Simulation summary

Nb<sub>4</sub>Ni<sub>14</sub>TlSb<sub>2</sub> (I4/mmm)
functional: r²SCAN
total magnetic moment per atom: 0.0 μB/atom

Ca<sub>3</sub>Sn<sub>2</sub>Se<sub>2</sub>S<sub>3</sub> (I4/mmm)
functional: r2SCAN+rVV10
total magnetic moment per atom: 0.0 μB/atom

CaY<sub>2</sub>HfSe<sub>6</sub> (C2/m)
functional: r2SCAN+rVV10
total magnetic moment per atom: 0.0 μB/atom

AgCo<sub>2</sub>O<sub>4</sub> (Fd-3m)
functional: r²SCAN
total magnetic moment per atom: 0.1 μB/atom

Pt4PbSb3 (P63/mmc)
functional: revTPSS
total magnetic moment per atom: 0.0 μB/atom

Ti<sub>2</sub>V<sub>8</sub>Cd<sub>2</sub>Al<sub>4</sub>C<sub>5</sub> (P-3m1)
functional: r²SCAN
total magnetic moment per atom: 0.0 μB/atom

Rb32ThTi7O32 (P1)
functional: r2SCANh
total magnetic moment per atom: 0.0 μB/atom

BiMg<sub>16</sub>Zr<sub>7</sub>O<sub>32</sub> (P2/m)
functional: r²SCAN
total magnetic moment per atom: 0.0 μB/atom